First-principles data

Q: What does PET-OMat-S (machine-learned potential) give for the (100) surface of Pt7Sn3 (C2/m) (7.6 Å film)?
A: The γ$_{surf}$ is 0.80 J/m^2.